{"formula": "orthorhombic AuTa2Zr", "sg": "Ama2, No. 40", "xc": "RPBE", "near-Fermi-level density of states (DOS, window half-width ≈ 0.4 eV) [states/eV per atom]": 0.792}
{"formula": "trigonal C3Hf2Zr", "sg": "P-3m1, No. 164", "case": "neutral carbon self-interstitial, 24-atom supercell", "xc": "r²SCAN+SOC", "near-Fermi-level density of states (DOS, window half-width ≈ 0.4 eV) [states/eV per atom]": 0.150}
{"formula": "Ta3VZr4C4N4", "sg": "P3m1", "xc": "DFT (PBE)", "near-Fermi-level density of states (DOS, window half-width ≈ 0.4 eV) [states/eV per atom]": 0.601, "spin polarization ratio near the Fermi energy [%]": 5.75}
{"formula": "TiTaSi2", "sg": "Immm", "xc": "LAK", "near-Fermi-level density of states (DOS, window half-width ≈ 0.4 eV) [states/eV per atom]": 0.423}
{"formula": "hexagonal Al6LuTh", "sg": "P-6m2, No. 187", "xc": "r2SCAN meta-GGA", "near-Fermi-level density of states (DOS, window half-width ≈ 0.4 eV) [states/eV per atom]": 0.287}
{"formula": "cubic NbO7P2", "sg": "Pa-3, No. 205", "xc": "DFT (PBE)", "remark": "doubtful", "near-Fermi-level density of states (DOS, window half-width ≈ 0.4 eV) [states/eV per atom]": 0.429}
{"formula": "orthorhombic La3Rh3Sb2Sn", "sg": "Amm2, No. 38", "xc": "DFT (PBE)", "near-Fermi-level density of states (DOS, window half-width ≈ 0.4 eV) [states/eV per atom]": 0.414, "mixing energy relative to LaRhSn and LaRhSb in the P-62m structure [meV/atom]": -18.39}
{"formula": "Fe2AlB2", "sg": "Cmmm", "case": "neutral Al vacancy, 25-atom cell", "xc": "DFT (PBE)", "near-Fermi-level density of states (DOS, window half-width ≈ 0.4 eV) [states/eV per atom]": 0.474, "spin polarization ratio near the Fermi energy [%]": 14.89, "total magnetic moment per cell [Bohr magnetons]": 11.89, "largest atomic spin magnetic moment [Bohr magnetons]": 1.284}